Task: estimate the MS0 result for anatase O2Ti (uniaxial ε_[100] = -1.5%, ε⊥ = 0).
Answer: median of the optical transition energies 6.182 eV, strain energy 3.639 meV/atom and uniaxial stress (+ tensile, − compressive) -5.992 GPa

Task: estimate the GGA-PBEsol result for P2SiZn (space group Pna2_1) (uniaxial ε_[100] = +1.5%, ε⊥ = 0).
Answer: median of the optical transition energies 4.246 eV, strain energy 2.106 meV/atom and uniaxial stress (+ tensile, − compressive) 2.501 GPa

Q: What does GGA-PBEsol give for CuNaSe (space group Cmme) (biaxial ε∥ = +1%, (001) plane)?
A: The median of the optical transition energies is 4.548 eV, the strain energy is 0.338 meV/atom and the average in-plane stress (σxx + σyy)/2 (tensile > 0) is 0.209 GPa.

Task: estimate the r²SCAN result for chalcopyrite AgInSe2 (space group I-42d) (+0.8% uniaxial strain along [001]).
Answer: median of the optical transition energies 4.139 eV, strain energy 0.120 meV/atom and uniaxial stress (+ tensile, − compressive) 0.173 GPa

Q: What does rev-vdW-DF2 give for AgAuCl4 (space group C2/m) (lattice parameters set to AgAuBr4 values)?
A: The median of the optical transition energies is 4.637 eV.

Task: estimate the GGA-PBEsol result for NiPtSi2Ti2 (space group R3m) (uniaxially strained by +1.2% along [11-20]).
Answer: median of the optical transition energies 2.650 eV, strain energy 1.392 meV/atom and uniaxial stress (+ tensile, − compressive) 2.571 GPa

Task: estimate the HSE result for AgGaO8SSe (space group C2/m) (C2/m configuration, 0% heteroatomic pairs).
Answer: median of the optical transition energies 12.26 eV

Task: estimate the r²SCAN result for tetragonal YNbO4 (space group I41/a) (+2% biaxial strain in the (001) plane, other dimensions held).
Answer: median of the optical transition energies 8.434 eV, strain energy 10.59 meV/atom and average in-plane stress (σxx + σyy)/2 (tensile > 0) 6.960 GPa

Q: What does r²SCAN give for O5Ta2 (space group C2/m) (pressure: 3 GPa)?
A: The median of the optical transition energies is 7.361 eV.

Task: estimate the GGA-PBEsol result for Hf3O9Pb2Sn (space group Cmmm) (remark: doubtful: two programs disagree under PBEsol).
Answer: median of the optical transition energies 5.670 eV

Q: What does HSE06+BSE give for CoH6Rb3 (space group Fm-3m)?
A: The median of the optical transition energies is 7.349 eV.

Q: What does SCAN+rVV10 give for AgGeRhS4 (space group Imma)?
A: The median of the optical transition energies is 3.827 eV.

Task: estimate the GGA-PBEsol result for BeCu2GeS4 (space group C2) (remark: doubtful: it relaxed to a cell whose proportions differ from the given one's by over 8%).
Answer: median of the optical transition energies 4.696 eV

Task: estimate the r2SCAN+D3(BJ) result for AgCuS (space group Ima2).
Answer: median of the optical transition energies 3.834 eV